Simulation summary

ordered Ta$_{0.75}$Nb$_{0.25}$C (space group C2/m) (+3% (001) biaxial strain) was studied in DFT (r2SCAN), where its D(E) averaged from about 0.2 eV below to about 0.2 eV above E$_F$ equals 0.340 states/eV per atom, its total energy per atom referenced to zero strain equals 40.91 meV atom⁻¹ and its mean in-plane normal stress in the tension-positive convention equals 18.72 GPa. Within DFT (r2SCAN), CoNi$_3$Si$_4$ (space group Pm) (in the unit cell of CoNi$_3$Ge$_4$) is found to have a D(E) averaged from about 0.2 eV below to about 0.2 eV above E$_F$ of 0.299 states/eV per atom.